Simulation summary

rev-vdW-DF2 predicts that ZrSSe (#156) has a calculated largest E_g near the Fermi energy of 0.460 eV and a calculated occupied-unoccupied gap of 0.460 eV. In experiments on ZrSSe (P-3m1), the band gap is 1.46 eV (single crystal, n-type, approximate).
PBEsol gives a substitutional Al impurity at the Pt site (Al_Pt) in a sheet of PtS₂ (14.3% Al doping) a height difference Δz between the highest and lowest atoms of 2.522 Å, a mean dopant-site bond length (CN = 6) of 2.411 Å and a per-atom area change ΔA/A_0 of -0.996 %.
PBEsol0 gives a neutral W vacancy (V_W) (site 3 of 3) in ordered W₀.₇₅Mo₀.₂₅O₃ (#75) (calculated in a cell of 32 atoms) a calculated largest E_g near the Fermi energy of 1.094 eV, a calculated occupied-unoccupied gap of 1.094 eV and a maximum local spin moment of 0.413 μ_B.
PBE predicts that half-Heusler LuPtBi (F-43m) has a cell volume per atom of 24.8 Å^3/atom.
revTPSS gives a Si substitutional (Si_C) (site 1 of 2) in graphite (C) (#194) (site fraction 1/36) (remark: doubtful) a calculated occupied-unoccupied gap of 0.217 eV.
PBE+D4 gives the (0001) rhombohedral Sb surface (#166) (18.4 Å thick film) an average DOS within approximately ±0.2 eV of the Fermi level of 0.110 states/eV per atom.
PBE gives a film, in (100) orientation, of CaPd₂As₂ (film thickness ~9 Å, plane indexed on the ordered lattice) (remark: doubtful) an average DOS within approximately ±0.2 eV of the Fermi level of 0.427 states/eV per atom.
PBE gives a sheet of NbSSe (P-3m1) (1 layer) an average DOS within approximately ±0.2 eV of the Fermi level of 0.905 states/eV per atom.
rVV10 predicts that a substitutional O impurity at the Cl site (O_Cl) in MnCl₂ (#12) (site fraction 1/24) has an energy of substitution of -0.11 eV.
PBE gives a neutral N vacancy (V_N) (site 2 of 3) in TiMo₃CN₃ (#156) (calculated in a cell of 32 atoms) an average DOS within approximately ±0.4 eV of the Fermi level of 0.387 states/eV per atom.
PBE gives the (1 0 0) Sr₂Pt₂Cd surface (#71) (4.5 Å thick film) a WF of 2.97 eV.
PBE gives a neutral Nb interstitial in ScPb2NbO6 (Amm2) (30-atom cell) (remark: doubtful: the moment doesn't fit the electron count, so bands are partly filled on this k-mesh) a net μ_spin per cell of 0.876 μ_B and a maximum local spin moment of 0.519 μ_B.
BLYP gives corundum-type In2O3 (R-3c) a calculated E_g of 1.26 eV. When it is measured, the optical gap is 3.7 eV (corundum (α)).
PBE gives ordered Mg₀.₅Zn₂.₅Ga₀.₅Al₁.₅O₆ (#8) a calculated E_g of 1.75 eV.
PBEsol predicts that the (0 0 1) BaNi₂As₂ surface (#12) (3.9 Å thick film) has an average distance from each atom to its closest neighbor of 2.432 Å, a slab thickness between the outermost nuclei of 2.837 Å and a smallest interatomic separation of 2.267 Å.
PBE+D3 gives the (11-20) surface of LiInS2 (R3m) (7.5 Å film) an E_vac − E_CBM of 3.88 eV.
LDA gives a neutral Hf vacancy (V_Hf) (site 1 of 2) in ordered Hf₀.₇₅Ti₀.₂₅C (#166) (calculated in a cell of 32 atoms) a mean radial shift ⟨Δr⟩ of the defect's first neighbours (negative if inward) of 0.074 Å and a largest host-atom relaxation distance of 0.080 Å.
PET-MAD-S 1.6 (machine-learned potential) predicts that a substitutional Zn impurity at the Ga site (Zn_Ga) (site 1 of 2) in ordered In₀.₂Ga₀.₄Al₀.₄As (#8) (site fraction 1/6) has an energy of substitution of 0.54 eV.
PBE0 gives neutral In on the As site (In_As) (site 3 of 3) in ordered In₀.₄Al₀.₆As (#5) (calculated in a cell of 40 atoms) (remark: doubtful) a calculated largest E_g near the Fermi energy of 1.230 eV, a net μ_spin per cell of 2 μ_B and a maximum local spin moment of 0.305 μ_B.
PBE gives the (11-20) surface of Hf2N2S (P63/mmc) (7.2 Å film) an average distance from each atom to its closest neighbor of 2.173 Å, a slab thickness between the outermost nuclei of 7.629 Å and a smallest interatomic separation of 2.039 Å.
PBEsol predicts that the (1 0 0) BaFe₂PAs surface (#107) (7.7 Å thick film) (remark: doubtful) has a WF of 3.85 eV.
PBE predicts that the (1 0 0) NaBiS₂ surface (#43) (8.1 Å thick film) has an average distance from each atom to its closest neighbor of 2.621 Å, a slab thickness between the outermost nuclei of 6.043 Å and a smallest interatomic separation of 2.554 Å.
r2SCAN predicts that the (0 1 0) Ni₃Al₂Sb₂ surface (#8) (3.9 Å thick film) (remark: doubtful: it includes the strain energy of another functional's geometry) has a surface formation energy of 1.24 J/m^2.
PBEsol gives a film, in (100) orientation, of ordered W₀.₅Mo₀.₅Si₂ (thickness ≈ 8 Å, indexed as {001} in the underlying tetragonal cell, Al substituted for the outermost Si) an average distance from each atom to its closest neighbor of 2.591 Å, a height difference Δz between the highest and lowest atoms of 6.593 Å and a nearest-neighbor distance between a substituted site and the rest of the film of 2.624 Å.